First-principles data

| Formula | Case | Functional | Remark | Isotropic part of the ¹¹⁵In hyperfine interaction [MHz] | ¹¹⁵In anisotropic HF coupling A_aniso (A∥ = A_iso + 2A_aniso) [MHz] |
|---|---|---|---|---|---|
| cubic In2O3 | Mo(In)–F(i) center, charge 0, spin 1, on the In site with 6 O at a mean 2.19 Å, about C1 symmetry, nucleus: In with 6 O at 2.13 to 2.22 Å, 3.35 Å from the atom with the most spin | r²SCAN on HSE06 geometries | rough, as it's sensitive to the k-mesh; the isotropic part lacks core polarization | 104 | 1.10 |